First-principles data

zinc-blende gallium(III) arsenide [#216], As_i center, charge 0, spin 1/2, about Cs symmetry, nucleus: As with 3 Ga at 2.35 to 2.73 Å and 1 As at 2.38 Å, part of the defect and with the most spin / HSE06 (remark: the isotropic part lacks core polarization; in a test radical the isotropic part was over 25% off the all-electron value) / principal ⁷⁵As hyperfine value (smallest in size) -180 MHz / principal ⁷⁵As hyperfine value (middle in size) -183 MHz / principal ⁷⁵As hyperfine value (largest in size) 247 MHz
low quartz (silicon dioxide), (As_Si + As_Si) complex, charge +1, spin 1/2, about C1 symmetry, nucleus: As with 4 O at 1.71 to 2.00 Å, part of the defect and with the most spin / HSE06 (remark: this charge is never the stable one; the isotropic part lacks core polarization; in a test radical the isotropic part was over 25% off the all-electron value) / principal ⁷⁵As hyperfine value (smallest in size) 4247 MHz / principal ⁷⁵As hyperfine value (middle in size) 4285 MHz / principal ⁷⁵As hyperfine value (largest in size) 4538 MHz